First-principles data

InAlO2 in R-3m, interstitial V / DFT-r2SCAN (remark: may include the filling of a band, with the framework broken) / binding energy of a single interstitial V atom -2.08 eV